First-principles data

1. orthorhombic Ti-Nb-W-Al compound TiNbW2Al12 in Pmmm, neutral W vacancy defect, 32-atom cell: r2SCAN mean outward shift of the defect site's first shell of neighbours -0.025 Å, largest shift of a host atom 0.102 Å
2. tetragonal Mg-In-Sn compound MgIn12Sn3 in P4/mmm, neutral In vacancy defect (site 2 of 5), 32-atom cell: r2SCAN (remark: doubtful: the cell, or its vacuum, may be too small for this result) mean outward shift of the defect site's first shell of neighbours -0.094 Å
3. Co2P2O7 in P21/c, neutral O vacancy (site 1 of 4), 44-atom cell: HSE06 (remark: not the ground state) mean outward shift of the defect site's first shell of neighbours -0.436 Å, largest shift of a host atom 0.733 Å
4. tetragonal ordered Sn0.3125Ge0.6875 in P-4m2, neutral Sn vacancy defect (site 2 of 3), 32-atom cell: r2SCAN mean outward shift of the defect site's first shell of neighbours -0.373 Å, largest shift of a host atom 0.381 Å
5. orthorhombic Ir-Rh-Co-Al compound IrRhCoAl3 in Pmm2, neutral Co vacancy defect (site 1 of 2), 48-atom cell: PBEsol mean outward shift of the defect site's first shell of neighbours -0.066 Å, largest shift of a host atom 0.090 Å
6. trigonal palladium bismuth selenide (PdBiSe) in P3m1, neutral Se-on-Pd antisite defect, 27-atom cell: r2SCAN mean outward shift of the defect site's first shell of neighbours 0.211 Å, largest shift of a host atom 0.240 Å
7. tetragonal La-Ga-Sn compound La2Ga2Sn in P4/mbm, neutral Sn vacancy defect, 30-atom cell: r2SCAN mean outward shift of the defect site's first shell of neighbours -0.049 Å, largest shift of a host atom 0.098 Å
8. tetragonal Fe-Co-Ni compound Fe5Co2Ni in I4/mmm, neutral Fe-on-Ni antisite defect, 32-atom cell: PBEsol mean outward shift of the defect site's first shell of neighbours -0.012 Å, largest shift of a host atom 0.017 Å
9. monoclinic Hf3S2SeTe3 in Cm, neutral Te-on-S antisite defect (site 2 of 2), 27-atom cell: r²SCAN+D3(BJ) mean outward shift of the defect site's first shell of neighbours 0.063 Å, largest shift of a host atom 0.076 Å
10. trigonal Pd-Sn-Bi compound PdSn6Bi2 in P31m, neutral Sn vacancy defect (2-fold site), 27-atom cell: PBEsol mean outward shift of the defect site's first shell of neighbours 0.176 Å, largest shift of a host atom 0.316 Å
11. NbCo2Cu in Fm-3m, neutral Co vacancy, 32-atom cell: r2SCAN mean outward shift of the defect site's first shell of neighbours -0.072 Å, largest shift of a host atom 0.109 Å
12. triclinic hafnium titanium nickel silicide (HfTiNi2Si8) in P1, neutral Si vacancy defect (site 1 of 8), 36-atom cell: r2SCAN (remark: doubtful: a label or description may not fit the structure that was computed) mean outward shift of the defect site's first shell of neighbours -0.792 Å
13. monoclinic silver vanadium fluoride (AgVF6) in C2/m, neutral Ag vacancy defect, 32-atom cell: PBEsol mean outward shift of the defect site's first shell of neighbours 0.004 Å, largest shift of a host atom 0.207 Å
14. rhombohedral copper germanide (Cu5Ge) in R32, neutral Cu vacancy defect (next to 9 Cu and 3 Ge), 24-atom cell: r2SCAN mean outward shift of the defect site's first shell of neighbours -0.030 Å, largest shift of a host atom 0.066 Å
15. HfPd2In in P4/mmm, neutral In-on-Pd antisite, 32-atom cell: r2SCAN mean outward shift of the defect site's first shell of neighbours 0.091 Å, largest shift of a host atom 0.195 Å
16. tetragonal Cs2SbOF5 in I4mm, neutral Cs vacancy defect, 36-atom cell: r2SCAN mean outward shift of the defect site's first shell of neighbours 0.144 Å, largest shift of a host atom 0.306 Å
17. HgZn5Se6 in R3, neutral Hg-on-Se antisite (site 3 of 4), 24-atom cell: r2SCAN mean outward shift of the defect site's first shell of neighbours 0.163 Å, largest shift of a host atom 0.244 Å
18. ScPdGa4 in P21/m, neutral Pd-on-Ga antisite (6-fold site), 24-atom cell: r2SCAN mean outward shift of the defect site's first shell of neighbours -0.121 Å, largest shift of a host atom 0.176 Å
19. monoclinic Mo-Ag compound Mo5Ag in C2/m, neutral Mo vacancy defect (site 2 of 3), 36-atom cell: r2SCAN (remark: doubtful: the result may have an error that comes from the set-up or the analysis) mean outward shift of the defect site's first shell of neighbours 0.007 Å
20. trigonal SnGe10Si in P3m1, neutral Si vacancy defect, 48-atom cell: r2SCAN (remark: doubtful: a label or description may not fit the structure that was computed) mean outward shift of the defect site's first shell of neighbours -0.519 Å, largest shift of a host atom 1.807 Å
21. orthorhombic ordered PbS0.75Se0.25 in Cmmm, neutral Se-on-Pb antisite defect (site 3 of 4), 32-atom cell: r2SCAN mean outward shift of the defect site's first shell of neighbours 0.093 Å, largest shift of a host atom 0.382 Å
22. rhombohedral Pt-Cu-Al compound PtCu3Al in R3m, neutral Cu vacancy defect (next to 3 Al, 6 Cu and 3 Pt), 35-atom cell: r2SCAN mean outward shift of the defect site's first shell of neighbours -0.013 Å, largest shift of a host atom 0.029 Å
23. monoclinic ordered Ga0.375Al0.625As in Pm, neutral As vacancy defect (site 5 of 8), 64-atom cell: r2SCAN mean outward shift of the defect site's first shell of neighbours -0.240 Å, largest shift of a host atom 0.295 Å
24. tetragonal Zr2MnIr2NiAl2 in P-4m2, neutral Ir vacancy defect (site 1 of 2), 32-atom cell: r2SCAN (remark: doubtful) mean outward shift of the defect site's first shell of neighbours -0.046 Å, largest shift of a host atom 0.177 Å